First-principles data

With HSE06@PBE, we obtain for a (11-20)-oriented surface of trigonal Zn3SSe2 (space group P3m1) (6.0 Å thick film) a calculated energy band gap of 3.06 eV.
Calculations on a (001) film of PbSe (about 9 Å thick) with DFT-HSE06 yield a calculated energy band gap of 1.34 eV.